r²SCAN+rVV10 with HSE06 band edges predicts that a fcc Ag(100)/trigonal CaZn2P2(0001) Schottky contact (remark: this method failed a lab check: a barrier's change between two metals on one substrate) has a Schottky barrier to the conduction band of 0.836 eV and a Schottky barrier to the valence band of 0.661 eV.

r²SCAN+rVV10 with HSE06 band edges predicts that a tetragonal Hf2Ge(101)/GaSe(0001) (P63/mmc) Schottky contact (remark: this method failed a lab check: a barrier's change between two metals on one substrate) has a Schottky barrier to the conduction band of 0.412 eV and a Schottky barrier to the valence band of 1.38 eV.

r²SCAN+rVV10 with HSE06 band edges predicts that an orthorhombic HfSi(110)/hexagonal MoTe2(0001) Schottky contact (remark: this method failed a lab check: a barrier's change between two metals on one substrate) has a Schottky barrier to the conduction band of 0.252 eV and a Schottky barrier to the valence band of 0.957 eV.

r²SCAN+rVV10 with HSE06 band edges gives an α-Pt2Si(101)/monoclinic ZnWO4(010) Schottky contact (remark: this method failed a lab check: a barrier's change between two metals on one substrate) a Schottky barrier to the conduction band of 0.847 eV and a Schottky barrier to the valence band of 3.50 eV.

r²SCAN+rVV10 with HSE06 band edges predicts that a bcc W(110)/orthorhombic Ca3GeO(110) Schottky contact (remark: this method failed a lab check: a barrier's change between two metals on one substrate) has a Schottky barrier to the conduction band of 0.111 eV and a Schottky barrier to the valence band of 0.499 eV.

r²SCAN+rVV10 with HSE06 band edges predicts that Fm-3m Au(110) on Fm-3m MnO(100) (remark: this method failed a lab check: a barrier's change between two metals on one substrate) has a Schottky barrier to the conduction band of 1.47 eV and a Schottky barrier to the valence band of 1.54 eV.

r²SCAN+rVV10 with HSE06 band edges gives a hexagonal ScTe(10-13)/triclinic Nb2Se9(010) Schottky contact (remark: this method failed a lab check: a barrier's change between two metals on one substrate) a Schottky barrier to the conduction band of 0.851 eV and a Schottky barrier to the valence band of 0.637 eV.

r²SCAN+rVV10 with HSE06 band edges gives the Ta(100)–1L-HfS2 interface (remark: the sheet didn't stay whole; this method failed a lab check: a barrier's change between two contacts, against spectra) a Schottky barrier to the conduction band of 0.468 eV and a Schottky barrier to the valence band of 1.59 eV.

r²SCAN+rVV10 with HSE06 band edges predicts that the Zn(0001)–1L-MoSSe (S side down) interface (remark: this method failed a lab check: a barrier's change between two contacts, against spectra) has a Schottky barrier to the conduction band of 0.226 eV and a Schottky barrier to the valence band of 1.72 eV.

r²SCAN+rVV10 with HSE06 band edges gives Fm-3m ZrN(100) on R-3c AlF3(10-14) (remark: this method failed a lab check: a barrier's change between two metals on one substrate) a Schottky barrier to the conduction band of 2.29 eV and a Schottky barrier to the valence band of 8.45 eV.

r²SCAN with HSE06 band edges predicts that ErSb on CdTe(001) (remark: this method failed a lab check: a barrier's change between two contacts on one III–V crystal; this method failed a lab check: a barrier's change between two nitrides or other such compounds on Si or Ge; 4f levels left out) has a Schottky barrier to the conduction band of 0.163 eV and a Schottky barrier to the valence band of 1.08 eV.

r²SCAN+rVV10 with HSE06 band edges gives an orthorhombic Nb3B4(001)/cubic BP(110) Schottky contact (remark: this method failed a lab check: a barrier's change between two metals on one substrate) a Schottky barrier to the conduction band of 1.38 eV and a Schottky barrier to the valence band of 0.567 eV.

r²SCAN+rVV10 with HSE06 band edges predicts that the PtTe–1L-PdS2 interface (remark: this method failed a lab check: a barrier's change between two contacts, against spectra) has a Schottky barrier to the conduction band of 0.840 eV and a Schottky barrier to the valence band of 1.40 eV.

r²SCAN+rVV10 with HSE06 band edges predicts that the Sc(0001)–1L-MoSSe (Se side down) interface (remark: the sheet didn't stay whole; this method failed a lab check: a barrier's change between two contacts, against spectra) has a Schottky barrier to the conduction band of 0.663 eV and a Schottky barrier to the valence band of 1.28 eV.

r²SCAN with HSE06 band edges predicts that a Cr3Si/CdS(000-1) Schottky contact (remark: this method failed a lab check: a barrier's change between two contacts on one III–V crystal; this method failed a lab check: a barrier's change between two nitrides or other such compounds on Si or Ge) has a Schottky barrier to the conduction band of 0.0745 eV and a Schottky barrier to the valence band of 2.09 eV.

r²SCAN+rVV10 with HSE06 band edges predicts that ThO2(111) (fluorite structure) covered by V(110) has a Schottky barrier to the conduction band of 1.67 eV.

r²SCAN+rVV10 with HSE06 band edges predicts that a cubic FeCo(110)/rhombohedral NaHF2(01-12) Schottky contact (remark: this method failed a lab check: a barrier's change between two metals on one substrate) has a Schottky barrier to the conduction band of 2.80 eV and a Schottky barrier to the valence band of 6.61 eV.

r²SCAN+rVV10 with HSE06 band edges gives P6222 NbGe2(10-10) on Pm-3m PbTiO3(110) (remark: this method failed a lab check: a barrier's change between two metals on one substrate) a Schottky barrier to the conduction band of 0.174 eV and a Schottky barrier to the valence band of 2.53 eV.

r²SCAN+rVV10 with HSE06 band edges predicts that monolayer HfSe2 on AuAl2(111) (remark: this method failed a lab check: a barrier's change between two contacts, against spectra) has a Schottky barrier to the conduction band of 0.228 eV and a Schottky barrier to the valence band of 0.908 eV.

r²SCAN+rVV10 with HSE06 band edges predicts that a hexagonal MnSb(10-11)/hexagonal SrIn2P2(0001) Schottky contact, lattice match 2 (remark: this method failed a lab check: a barrier's change between two metals on one substrate) has a Schottky barrier to the conduction band of 0.792 eV and a Schottky barrier to the valence band of 0.210 eV.

r²SCAN+rVV10 with HSE06 band edges gives Pt(001) on BaO(001) (rock salt structure) a Schottky barrier to the conduction band of 1.43 eV.

r²SCAN+rVV10 with HSE06 band edges predicts that a tetragonal TiAl3(001)/hexagonal MoSe2(0001) Schottky contact (remark: this method failed a lab check: a barrier's change between two metals on one substrate) has a Schottky barrier to the conduction band of 0.519 eV and a Schottky barrier to the valence band of 0.883 eV.

r²SCAN+rVV10 with HSE06 band edges predicts that Pm-3m TmIn3(110) on Pnma YScO3(001), fit 2 (remark: this method failed a lab check: a barrier's change between two metals on one substrate; 4f levels left out) has a Schottky barrier to the conduction band of 2.40 eV and a Schottky barrier to the valence band of 3.90 eV.

r²SCAN+rVV10 with HSE06 band edges gives a fcc Ag(111)/orthorhombic MgB4(100) Schottky contact (remark: this method failed a lab check: a barrier's change between two metals on one substrate) a Schottky barrier to the conduction band of 1.25 eV and a Schottky barrier to the valence band of -0.578 eV.

r²SCAN+rVV10 with HSE06 band edges gives a hexagonal SrAg5(0001)/tetragonal AlInP2(100) [zincblende (110)] Schottky contact (remark: this method failed a lab check: a barrier's change between two metals on one substrate) a Schottky barrier to the conduction band of 1.08 eV and a Schottky barrier to the valence band of 1.11 eV.

r²SCAN with HSE06 band edges gives an Al/BAs(110) Schottky contact (remark: this method failed a lab check: a barrier's change between two contacts on one III–V crystal; this method failed a lab check: a barrier's change between two nitrides or other such compounds on Si or Ge) a Schottky barrier to the conduction band of 1.57 eV and a Schottky barrier to the valence band of 0.196 eV.

r²SCAN+rVV10 with HSE06 band edges gives a hexagonal NiSb(0001)/orthorhombic Y3GaO6(110) Schottky contact (remark: this method failed a lab check: a barrier's change between two metals on one substrate) a Schottky barrier to the conduction band of 1.80 eV and a Schottky barrier to the valence band of 3.63 eV.

r²SCAN with HSE06 band edges gives Na on CdSe(000-1) (remark: this method failed a lab check: a barrier's change between two contacts on one III–V crystal; this method failed a lab check: a barrier's change between two nitrides or other such compounds on Si or Ge) a Schottky barrier to the conduction band of -0.482 eV and a Schottky barrier to the valence band of 1.90 eV.

r²SCAN+rVV10 with HSE06 band edges gives a rhombohedral As(0001)/wurtz-stannite Cu2HgSiS4(010) Schottky contact (remark: this method failed a lab check: a barrier's change between two metals on one substrate) a Schottky barrier to the conduction band of 0.416 eV and a Schottky barrier to the valence band of 1.22 eV.

r²SCAN+rVV10 with HSE06 band edges gives a C15 MgCu2(110)/perovskite SrBiO3(010) Schottky contact (remark: this method failed a lab check: a barrier's change between two metals on one substrate) a Schottky barrier to the conduction band of -0.281 eV and a Schottky barrier to the valence band of 1.37 eV.

r²SCAN+rVV10 with HSE06 band edges gives an orthorhombic W2C(111)/orthorhombic Sr3GeO(010) Schottky contact (remark: this method failed a lab check: a barrier's change between two metals on one substrate) a Schottky barrier to the conduction band of 0.760 eV and a Schottky barrier to the valence band of -0.102 eV.

r²SCAN+rVV10 with HSE06 band edges gives Fm-3m Ag(110) on F-43m GaSb(110), fit 4 (remark: this method failed a lab check: a barrier's change between two metals on one substrate) a Schottky barrier to the conduction band of 0.534 eV and a Schottky barrier to the valence band of 0.0804 eV. In experiments on Ag on GaSb, the Schottky barrier for electrons is 0.45 eV (300 K, n-type, highest reported value).